Simulation summary

compound  case  method  result
SrMgZn intermetallic  film with its surfaces parallel to the (001) planes, about 8 Å thick (on the ordered crystal's own axes)  optPBE-vdW  WF 2.60 eV
β-cobalt aluminide  -  LDA (VWN)  density of electronic states g(E) within roughly 0.4 eV on either side of the Fermi level 0.502 states/eV per atom